Computed values

At the r2SCAN+rVV10 level, RhLaSr (space group P3m1) shows an EFG V_zz (Sr) of -0.22 ×10²¹ V/m², a (V_xx − V_yy)/V_zz at the Sr site of 0.00, a Sr quadrupolar coupling constant C_Q (absolute value) of 1.59 MHz, a max. NQR freq. (Sr) of 0.265 MHz, an EFG V_zz (La) of 0.85 ×10²¹ V/m² and a (V_xx − V_yy)/V_zz at the La site of 0.00.